Calculated properties

a collision-limit estimate on CCSD(T)//PBE0-D3(BJ) gives the gas-phase reaction NbCl2 → NbCl + Cl (remark: not checked against measurements) a maximum possible log10 k∞ at 200 °C, k∞ in s⁻¹ of -38.8, a maximum possible log10 k∞ at 300 °C, k∞ in s⁻¹ of -29.2 and a maximum possible log10 k∞ at 400 °C, k∞ in s⁻¹ of -22.5.
RPBE//rev-vdW-DF2 predicts that Cl elimination from adsorbed cyclo[CH(SiCl₃)CHCHCHCH] to adsorbed cyclo[CH(SiCl₂)CHCHCHCH] plus adsorbed Cl on the Si-terminated NbSi₂(101̄2) surface (remark: not checked against measurements) has an energy of reaction with all species adsorbed separately of -0.19 eV.
DFT-HSE06 predicts that Au on Al's site in rhombohedral LaAlO3 in R-3c (remark: this charge state isn't settled) has a nearest-neighbour Au–O distance, charge state +2 of 1.95 Å, a Δr(Au) from the lattice site, q = +2 of 0.00 Å, a nearest-neighbour Au–O distance, charge state +1 of 1.97 Å, a Δr(Au) from the lattice site, q = +1 of 0.00 Å, a nearest-neighbour Au–O distance, charge state 0 of 2.08 Å and a Δr(Au) from the lattice site, q = 0 of 0.00 Å.
DFT-PBEsol gives wurtzite GaN:O with 12.5% anion-site substitution and 4.17% of cation sites vacant for charge compensation (variable-cell relaxation to zero stress, Ga₄₆N₄₂O₆ supercell, single-domain state) (remark: not checked against measurements) a stiffness coefficient C11 of 307 GPa, a stiffness coefficient C12 of 116 GPa, a stiffness coefficient C13 of 85 GPa, a stiffness coefficient C33 of 343 GPa and a stiffness coefficient C44 of 82 GPa.
r2SCAN-D4//ωB97X-D3(BJ) gives the electron-attachment-induced cleavage of vapor-phase PtF₅ into neutral PtF₄ and the atomic fluorine anion (remark: not checked against measurements) a thermodynamic energy threshold E_thr at 0 K of -1.71 eV.
DFT-HSE06 gives N on O's site next to interstitial F in α-quartz SiO2 in P3221 (charge +1, spin 1/2, about C1 symmetry, nucleus: N with 1 F at 1.33 Å and 2 Si at 1.84 to 1.85 Å, part of the defect and with the most spin) a ¹⁴N Fermi contact hyperfine constant of 36.8 MHz, a nitrogen-14 anisotropic hyperfine parameter (A∥ − a)/2 of 42.6 MHz, an atomic spin population (Voronoi partitioning) of 0.778 electrons, an atomic s spin population ρs (PAW sphere) of 0.023 electrons and a site-projected net spin of p character (PAW sphere) of 0.534 electrons.
RPBE//rev-vdW-DF2 predicts that SiI₃CH₂CHCH₂ on Si-terminated NiSi₂(111) (remark: the same calculation in rev-vdW-DF2 missed its lab check) has a binding energy to the surface (negative if bound) of 0.11 eV and a formation energy relative to CH₄(g), SiH₄(g), HI(g) and H₂(g) of 1.60 eV.
RPBE gives N trapped at a vacancy in Fe in Im-3m (ferromagnetic, N next to 5 Fe) (remark: not checked against measurements) a binding energy of interstitial nitrogen to the vacancy excluding ZPE (positive for attraction) of 0.71 eV and a vacancy trapping energy of interstitial nitrogen with zero-point correction (positive when trapping is favorable) of 0.71 eV.
HSE06 on r2SCAN geometries predicts that an In atom (bonded to 5 O; 2.88 Å from the defect) at an O vacancy (charge +2; the missing O was bonded to 3 In and 1 Zn; nearest metals In at 2.1 Å, Zn at 2.2 Å, In at 2.4 Å, In at 2.9 Å and Ga at 3.0 Å) in amorphous InGaZnO4 (remark: such values missed their lab check, which had only other elements; a learned potential made the glass) has an indium-115 quadrupolar coupling C_Q of -309 MHz.
DFT-HSE06 predicts that Ga-site Al in free-standing GaS single layer has a charge state with the lowest formation energy at midgap EF of 0.00 e and a one and only stable charge state of 0.00 e.
CCSD(T)//ωB97X-D3(BJ) gives the gas-phase dissociative electron attachment e⁻ + Et2O → CH3CHOCH2CH3⁻ + H (parent molecule: diethyl ether) (remark: not checked against measurements) a thermodynamic energy threshold E_thr at 0 K of 4.19 eV.
r2SCAN+rVV10 gives SiH3(NMe2) adsorbed on bare RuAl(110) (adsorbed as the whole molecule, 1.00 per square nanometre) (remark: at best metastable, as a reacted form is lower in r2SCAN+rVV10) a shortest N(adsorbate)-Ru(surface) bond length of 2.31 Å, a largest change in Si-N bond length on adsorption of 0.075 Å and a largest change in C-N bond length on adsorption of 0.037 Å.